Calculated properties

1. amorphous InGaZnO_x (In/Ga/Zn molar ratio 4/1/1), O atom (bonded to 2 In and 1 Ga; 2.62 Å from the defect) at interstitial H (charge -1; as a hydroxyl; nearest metals In at 2.5 Å, In at 2.5 Å, Zn at 2.5 Å, In at 2.8 Å and In at 3.0 Å): r2SCAN (remark: such values missed their lab check; a learned potential made the glass; metals trap two of the electrons, and in HSE06 such forms are almost never as stable as charge +1; includes a lasting rearrangement of the glass) NQCC C_Q for ¹⁷O 4.62 MHz, quadrupole asymmetry parameter η 0.71
2. non-crystalline InGaZnO4 formed by cooling at 270 kelvin per picosecond, O atom (of those within 4 Å) whose 1s level changes most at an O vacancy (charge +2): r2SCAN ΔSCF (remark: not checked against measurements; a learned potential made the glass; without the cell's charged background, about 0.2 eV higher per unit of positive charge; some sites aren't minima in HSE06; some sites include a lasting rearrangement of the glass) mean O 1s binding energy of 34 sites minus that of all O atoms in the defect-free film 0.59 eV, minimum ΔE_B(O 1s) over 34 sites, referenced to the mean for O in the defect-free film -0.94 eV, highest O 1s core-level shift among 34 sites, relative to the mean O 1s binding energy of the defect-free film 1.40 eV